According to r²SCAN, rhombohedral Ca2YRh9 [R-3m] has a R(450 nm) of 63 %, a R(550 nm) of 66 %, a R(633 nm) of 68 % and a R(650 nm) of 68 %. According to r²SCAN, tetragonal ScAg4 [I4/mmm] has a R(450 nm) of 52 %, a R(550 nm) of 53 %, a R(633 nm) of 52 % and a R(650 nm) of 54 %. At the r2SCAN+rVV10 level, NpTe [Fm-3m] shows a R(450 nm) of 25 %, a R(550 nm) of 33 %, a R(633 nm) of 40 % and a R(650 nm) of 41 %. According to r²SCAN, AgSeF6 [P312] has a R(450 nm) of 2 %, a R(550 nm) of 2 %, a R(633 nm) of 6 % and a R(650 nm) of 8 %. At the r2SCAN+rVV10 level, monoclinic Y6SnAs2Te3 [C2/m] shows a R(450 nm) of 31 %, a R(550 nm) of 31 %, a R(633 nm) of 32 % and a R(650 nm) of 32 %. At the r²SCAN level, cubic Nb6RhSb [Pm-3] shows a R(450 nm) of 61 %, a R(550 nm) of 65 %, a R(633 nm) of 69 % and a R(650 nm) of 69 %. At the r2SCAN+rVV10 level, monoclinic Y3SiTe2 [C2/c] shows a R(450 nm) of 34 %, a R(550 nm) of 33 %, a R(633 nm) of 31 % and a R(650 nm) of 31 %. At the r²SCAN level, orthorhombic ZrTi2Ru [Immm] shows a R(450 nm) of 55 %, a R(550 nm) of 58 %, a R(633 nm) of 59 % and a R(650 nm) of 59 %. At the r2SCAN+rVV10 level, BaAgTe2S4 [I-42m] shows a R(450 nm) of 36 %, a R(550 nm) of 40 %, a R(633 nm) of 45 % and a R(650 nm) of 45 %. According to r²SCAN, Sc4BiSbSe2 [P2/m] has a R(450 nm) of 39 %, a R(550 nm) of 37 %, a R(633 nm) of 35 % and a R(650 nm) of 35 %. At the r²SCAN level, monoclinic Y3Pt2Ge4 [C2/m] shows a R(450 nm) of 39 %, a R(550 nm) of 44 %, a R(633 nm) of 49 % and a R(650 nm) of 49 %. According to r²SCAN, monoclinic Sc2Ni2Zn3 [C2/m] has a R(450 nm) of 51 %, a R(550 nm) of 55 %, a R(633 nm) of 61 % and a R(650 nm) of 62 %. According to r²SCAN, hexagonal InTaSe2 [P-6m2] has a R(450 nm) of 33 %, a R(550 nm) of 36 %, a R(633 nm) of 42 % and a R(650 nm) of 43 %. At the r²SCAN level, hexagonal SrPd4Al6 [P-6m2] shows a R(450 nm) of 53 %, a R(550 nm) of 64 %, a R(633 nm) of 70 % and a R(650 nm) of 70 %. At the r²SCAN level, cubic Sc4ON3 [Pm-3m] shows a R(450 nm) of 19 %, a R(550 nm) of 8 %, a R(633 nm) of 2 % and a R(650 nm) of 3 %. According to r²SCAN, hexagonal ScAuZn4 [P6/mmm] has a R(450 nm) of 55 %, a R(550 nm) of 53 %, a R(633 nm) of 60 % and a R(650 nm) of 61 %.